Task: estimate the HSE06 on r2SCAN geometries result for an O atom (bonded to 1 Ga and 3 Zn; 3.69 Å from the defect) at interstitial H (charge -1; as H on metal; nearest metals Ga at 1.5 Å, Ga at 2.8 Å, Zn at 3.0 Å, Ga at 3.1 Å and Zn at 3.7 Å) in low-density amorphous InGaZnO4 (5.24 g/cm³) (remark: such values missed their lab check; a learned potential made the glass; usually not the lowest form at this charge).
Answer: ¹⁷O quadrupolar coupling constant C_Q 2.50 MHz